* Hf2In2N (hafnium indium nitride) in R-3m: PET-MAD-S 1.6 (machine-learned potential) minimum optical phonon frequency ω_min at the Γ point (imaginary modes negative) 61.09 1/cm
* Al6P5As in C222: LDA average electron effective mass 0.31 m₀